DFT results

crystal, functional, remark, bond dissociation energy at 0 K [eV]
reaction GeH(NH2)(g) → Ge(NH2)(g) + H(g), CCSD(T)//ωB97X-D3(BJ), not checked against measurements, 2.95